Task: estimate the HSE06 result for Ag2 Mn1 Ni1 O4 (P2/m, No. 10).
Answer: frequency ω of the mode with the highest IR intensity at the HSE06 level 419 cm-1, maximum IR mode intensity calculated with HSE06 2215 km/mol per formula unit, HSE06 total integrated infrared absorption intensity per unit volume 56.35 km/mol per Å³, fraction of the total IR intensity in the strongest line (HSE06) 42 % and maximum phonon frequency ω_max at Γ (HSE06, no NAC) 666 cm-1

Q: What does r2SCAN give for antifluorite lithium selenide (Fm3̄m, No. 225)?
A: The G is 29 GPa and the Young's modulus E is 67 GPa.

Q: What does HSE06 give for Ba3Lu2O6 (Cmce)?
A: The calculated electronic band gap is 3.9 eV.

Q: What does r2SCAN give for Nb1 Si4 V1 (P2, No. 3)?
A: The G is 153 GPa and the Young's modulus E is 358 GPa.

Task: estimate the r2SCAN result for the (112) surface of Ti2NbBi (P42/mmc).
Answer: vacuum work function 3.6 eV

Q: What does r²SCAN+rVV10 give for Cd8 Dy3 (R3̄m, No. 166)?
A: The atomic volume is 23 A^3/atom.

Task: estimate the harmonic phonons (r²SCAN+U, with PBEsol+U's Born charges) result for Ni(BF4)F (C2/c).
Answer: lowest optical phonon frequency at Γ from r2SCAN+U (negative if imaginary) 53 cm-1, highest zone-centre mode frequency from r²SCAN+U, neglecting LO–TO splitting 1091 cm-1, wavenumber of the softest cell-doubling mode from r²SCAN+U (negative when imaginary) 20 cm-1, frequency of the most unstable phonon mode from r²SCAN+U (negative, or 0 if all modes are stable) 0 cm-1, maximum phonon frequency ω_max calculated with r²SCAN+U 1169 cm-1 and r²SCAN+U mean phonon frequency ⟨ω⟩ 413 cm-1

Q: What does HSE06 give for tricadmium silicate (P4/nmm, No. 129)?
A: The calculated minimum vertical gap between the valence and conduction bands is 2.52 eV and the calculated band gap including spin-orbit coupling is 2.51 eV.

Task: estimate the r²SCAN, for the best-conducting or the mean polarisation result for Ca3 Cr1 S5 (P6₃/mcm, No. 193).
Answer: photon energy at which the interband ε_2 reaches 1 for the best-conducting or the mean polarization 1.30 eV

Q: What does r²SCAN+rVV10 give for cubic perovskite cesium lead fluoride?
A: The formation energy is -2.7 eV per atom.

Q: What does r²SCAN with independent particles and HSE06's gap, at 589 nm give for Cd2Ge7O16 (P-4b2) (gap: HSE06, wavelength: 589, thickness: 500)?
A: The refractive index at 589 nm (for photon energies below the direct gap) is 1.839 and the birefringence Δn at 589 nm for a photon energy below the direct gap is 0.004.

Task: estimate the r2SCAN result for gadolinium zirconate pyrochlore.
Answer: formation energy -3.7 eV per atom

Task: estimate the AMSET without the carriers' screening of phonons (r²SCAN's bands fitted to HSE06's, with spin-orbit coupling) result for Sr2CeO4 (Pbam).
Answer: n-type carrier mobility at 900 K computed with AMSET 0.0 cm2/V·s, maximum n-type power factor at 900 K (AMSET) 0.4 μW/(cm K²), Seebeck coefficient calculated with AMSET at 900 K and an electron concentration of 10¹⁹ cm⁻³ -667 uV/K, zT_max (n-type, 900 K, assumed κ_lat) 0.03, electron drift mobility along the second-best axis at T = 900 K from AMSET 0.0 cm2/V·s and inverse electron lifetime due to polar phonons in the impurity-free crystal at 900 K 1390.3 per ps

Task: estimate the r²SCAN+rVV10 result for Cd4 Se1 Te3 (I4̄2m, No. 121).
Answer: net magnetization 0.0 μB/atom

Task: estimate the r²SCAN+rVV10 result for the (110) surface of Al2 Ba1 Zn3 (Cmcm, No. 63).
Answer: surface energy 0.8 J m⁻²

Q: What does r²SCAN, from the optical spectrum give for Sb1 Sn5 Te4 (I4/mmm, No. 139)?
A: The Drude plasma energy ħω_p is 3.12 eV.

Task: estimate the r²SCAN, on the structure from HSEsol result for Cd2 Cu1 Ga1 Te4 (I4̄2m, No. 121).
Answer: electronic contribution to the dielectric constant (r2SCAN) 9.25

Q: What does r2SCAN give for Bi2 Co1 Zr6 (P6̄2m, No. 189)?
A: The net magnetization is 0.0 μB/atom.

Task: estimate the r2SCAN result for the (10-14) surface of Fe5Co2 (R-3m).
Answer: vacuum work function 4.1 eV

Q: What does Boltzmann equation in r²SCAN give for Cu2 O2 Sr1 (I4₁/amd, No. 141)?
A: The off-diagonal fraction κ_OD/κ_L at 300 K (BTE, r2SCAN) is 13.45 %, the ratio of largest to smallest principal lattice thermal conductivity at 300 K from the phonon Boltzmann equation at the r²SCAN level is 1.09, the smallest principal value of the lattice thermal conductivity tensor at 300 K calculated with the r²SCAN functional is 2.43 W/(m·K), the average frequency-normalised phonon linewidth at 300 K (Boltzmann transport, r2SCAN) is 5.60 % and the average lattice thermal conductivity at 300 K from the Boltzmann transport equation with r2SCAN is 2.50 W/(m·K).

Q: What does AMSET, without screening, in r²SCAN with spin-orbit coupling give for Bi2AsS2 (C2/m) (temperature: 600, carriers: electrons, doping: 19)?
A: The n-type carrier mobility at 600 K computed with AMSET is 34 cm2/V·s, the Seebeck coefficient calculated with AMSET at 600 K and an electron concentration of 10¹⁹ cm⁻³ is -77 uV/K and the maximum n-type power factor at 600 K (AMSET) is 13.1 μW/(cm K²).

Task: estimate the r²SCAN+rVV10 result for Al3 Tc1 (Immm, No. 71).
Answer: atomic volume 14 A^3/atom

Q: What does HSE06 give for Ga1 Gd3 O6 (R3̄, No. 148)?
A: The calculated electronic band gap is 5.5 eV.

Q: What does r²SCANh give for As1 Sb1 Se3 (Pnma, No. 62)?
A: The net magnetization is 0.0 μB/atom.

Q: What does HSE06 give for Mg5CdS6 (C2/m)?
A: The atomic volume is 18 A^3/atom.

Task: estimate the r²SCAN, from the optical spectrum result for beta-MgPd₃ (Pm3̄m, No. 221).
Answer: Drude plasma energy ħω_p 6.10 eV

Task: estimate the r2SCAN result for magnesium hafnate (R3̄, No. 148).
Answer: ε_s 14

Q: What does r2SCAN give for C4 Nb4 Ta1 (I4/m, No. 87)?
A: The G is 167 GPa and the Young's modulus E is 413 GPa.

Q: What does r2SCAN give for the (101̄0) surface of O2 Sc2 Se1 (P6₃/mmc, No. 194) (remark: may be polar)?
A: The surface energy is 1.7 J m⁻².

Q: What does r²SCAN, with independent particles give for Zr4CN3 (R-3m)?
A: The k_film(365 nm) is 0.70 and the Re(ñ) of the film at 365 nm is 2.06.

Q: What does r²SCAN+rVV10 give for Ca2Mg2CuAs3 (P63/mmc)?
A: The G is 45 GPa and the Young's modulus E is 108 GPa.

Q: What does G0W0@r²SCAN (with r²SCAN's spin-orbit coupling added) give for gallium(III) telluride (Imm2, No. 44)?
A: The calculated direct QP gap (G₀W₀+SOC) is 1.31 eV and the calculated G0W0+SOC direct–fundamental gap difference is 0.07 eV.